Computed values

crystal & case & method & remark & defect formation energy for electrons exchanged with the electrode Fermi level, with respect to H2 molecules [eV] \\
\hline
H interstitial in a stack of monoclinic HfO2(010) between two TiN(001) electrodes with 3.7 more O per nm² & 4.5 Å from the electrode's outer plane at interface 1, in the monoclinic HfO2, 9.4×10¹³ per cm² & LAK & one site in one model; only one void was searched; not checked against measurements & 0.76 \\